DFT results

MACE-MPA-0 (machine-learned potential) run on Hf2InC MAX phase (P63/mmc), (10-10) surface, 5.8 Å film finished: surface energy = 2.0 J/m2
PBE+D3(BJ) run on LaYI6 (R3) finished: volume = 44 Å³/atom
revTPSS run on Pt8GeSi3 (Pm) (remark: doubtful: it includes the strain energy of another functional's geometry) finished: energy of formation = -0.6 eV/atom
GGA-PBE run on C15 HfFe2 (Fd-3m), Zn at the Fe position, 1 of 16 replaced finished: substitution energy = 0.6 eV
rVV10 run on zinc-blende SiC(110), 9.2 Å thick hydrogen-passivated film finished: electron affinity = 3.1 eV
HSE run on w-BN(10-10) (P63mc), d_slab = 4.4 Å finished: calculated band gap = 5.5 eV; vs observed: bulk BN (hexagonal, P63/mmc): band gap 6.4 eV (approximate)
GGA-PBEsol run on SrIn2As2 (P63/mmc), Si at the As position, 1 of 12 replaced (remark: doubtful: the moment doesn't fit the electron count, so bands are partly filled on this k-mesh) finished: calculated gap between filled and empty levels = 0.000 eV
HSE run on hexagonal Na3Sb(0001), d_slab = 18.9 Å finished: electron affinity = 2.1 eV; vs observed: Na3Sb (hexagonal, P63/mmc): electron affinity 2.5 eV (n-type)
PET-OMAD-S (machine-learned potential) run on Au2HgSiTe4 (I-42m) finished: volume = 30 Å³/atom
PBE+D3(BJ) run on nevskite (BiSe) (P-3m1), Cl substituting for Se (site 1 of 3), 1 in 18 finished: substitution energy = -0.1 eV
PBE+D3(BJ) run on InSbSeTe2 (R3m), atomically thin sheet, 1 layer thick finished: mean distance to the nearest neighbour = 2.930 Å, height between the outermost atoms = 6.816 Å, lattice constant a = 4.173 Å
GGA-PBE run on CuAl4(001) (I4/m), d_slab = 5.9 Å (remark: doubtful: it includes the strain energy of another functional's geometry) finished: surface energy = 0.9 J/m2
GGA-PBEsol run on Fe2PtNi3 (P4/mmm) finished: lowest optical phonon at the zone centre (negative if imaginary) = 84.92 cm⁻¹
GGA-PBEsol run on Hf3W3Sb2 (R32) finished: lattice constant a = 7.426 Å, lattice constant c = 9.148 Å
HSEsol run on LaOBiSeS, atomically thin sheet finished: calculated band gap = 1.3 eV
GGA-PBE run on Li3NbTe3S (R3m) finished: hole mass (harmonic mean over directions) = 0.973 m_e, shear modulus (Hill average) = 5.67 GPa, Young's modulus (Hill average) = 14.25 GPa, highest zone-centre vibration of the computed cell = 442.0 cm⁻¹, energy of mixing from Li3NbS4 and Li3NbTe4 in the P-43m structure = -7.387 meV/atom, Poisson's ratio (Hill average) = 0.256
LDA (VWN) run on S-phase MgCuAl2(001), d_slab = 14.1 Å (remark: doubtful: it includes the strain energy of another functional's geometry) finished: surface energy = 1.6 J/m2
GGA-PBE run on KNaTe(001) (Pnma), d_slab = 4.7 Å finished: calculated band gap = 1.8 eV
GGA-PBE run on Rb2PtS2(100) (Immm), d_slab = 5.5 Å finished: calculated band gap = 0.0 eV
r²SCAN+D3(BJ) run on tetradymite-type Bi2Te2Se (R-3m), atomically thin sheet, 2 layers thick finished: cleavage energy = 0.3 J/m2
PET-OMat-S (machine-learned potential) run on AuCu2AsSeS3 (Cm) finished: volume = 21 Å³/atom
r²SCAN run on Ni2Si(110) (Fm-3m), d_slab = 5.6 Å finished: work function = 4.8 eV; vs observed: Ni2Si (Pnma): work function 4.9 eV
GGA-PBEsol run on YTaO4 (P21/c) finished: lattice constant a = 5.828 Å, lattice constant b = 4.949 Å, lattice constant c = 5.757 Å, density = 7.122 g/cm³, mean distance to the nearest neighbour = 2.010 Å, β of the conventional cell = 110.3 °; vs observed: YTaO4 (phase not stated): density 7.5 g/cm³ (Nb-activated phosphor)
PET-OMat-S (machine-learned potential) run on HfSiSe (P4/nmm), (100) surface, 9.0 Å film finished: surface energy = 1.6 J/m2
GGA-PBE run on InGa2AlO6 (R3), neutral vacant Al site, 40-site supercell finished: calculated widest gap near the Fermi level = 2.648 eV, calculated gap between filled and empty levels = 0.000 eV
SevenNet-l3i5 (machine-learned potential) run on MgHg2Te3(100) (I-4m2), d_slab = 9.2 Å finished: surface energy = 0.1 J/m2
MACE-MPA-0 (machine-learned potential) run on Cu3Al4 (C2/m), neutral Al-on-Cu antisite defect (next to 7 Al and 5 Cu), 35-atom simulation cell, Al-rich chemical potentials finished: defect formation energy = 0.4 eV
r²SCAN run on NbV3O8 (C2/m) finished: density of states within about 0.4 eV of the Fermi level = 0.392 states/eV per atom, spin polarisation near the Fermi level = 99.75 %, largest spin moment on one atom = 1.097 μB
GGA-PBEsol run on AgInBi(010) (Imm2), d_slab = 10.6 Å finished: density of states within about 0.2 eV of the Fermi level = 0.562 states/eV per atom
rVV10 run on RuCuAl4 (R-3m), neutral vacant Ru site, 24-site supercell finished: density of states within about 0.4 eV of the Fermi level = 0.394 states/eV per atom
GGA-PBE run on chalcopyrite InGaP2(110) (I-42d), d_slab = 4.0 Å (remark: doubtful: it includes the strain energy of another functional's geometry) finished: surface energy = 0.5 J/m2
PBE+D3(BJ) run on epsilon-GaSe, atomically thin sheet, 1 layer thick finished: mean distance to the nearest neighbour = 2.463 Å, height between the outermost atoms = 4.815 Å, lattice constant a = 3.772 Å